Calculated properties

Sn2C11Si (R3m, no. 160) was studied in PBEsol, where its mean atomic volume equals 8.8 Å^3/atom.
Cu2HPS4 (P1, no. 1) was studied in LDA, where its mean atomic volume equals 15.5 Å^3/atom.
Within PBEsol, ScPtAuCu (Pmmm, no. 47) (+2.25% biaxial strain in the (001) plane) is found to have a mean atomic volume of 15.7 Å^3/atom.
Within PET-MAD-S 1.6+D3(BJ) (machine-learned potential), C10H10I4N2Pt (C2/m, no. 12) is found to have a mean atomic volume of 14.1 Å^3/atom.
Fe4Pt3Ni (Pmmm, no. 47) was studied in PET-OMat-S (machine-learned potential), where its mean atomic volume equals 13.3 Å^3/atom.
Y3Ir2AgIn3 (P-62m, no. 189) (at 2 GPa) was studied in PET-OMat-S (machine-learned potential), where its mean atomic volume equals 21.6 Å^3/atom.
Within LAK, CaBi2O6 (P-31m, no. 162) is found to have a mean atomic volume of 14.9 Å^3/atom.
C6H5FN2 (P-1, no. 2) (at 3 GPa) was studied in PET-MAD-S 1.6+D3(BJ) (machine-learned potential), where its mean atomic volume equals 8.6 Å^3/atom.
MgCdMo2O8 (P2, no. 3) was studied in r2SCAN, where its mean atomic volume equals 11.7 Å^3/atom.
LaFeSi2 (Cmcm, no. 63) was studied in SevenNet-l3i5 (machine-learned potential), where its mean atomic volume equals 18.1 Å^3/atom.
Sr4Al2Ge2BiAs (Pm) was studied in PBEsol, where its mean atomic volume equals 30.5 Å^3/atom.
Sc2BiSbO6 (R3) was studied in PBEsol, where its mean atomic volume equals 13.8 Å^3/atom.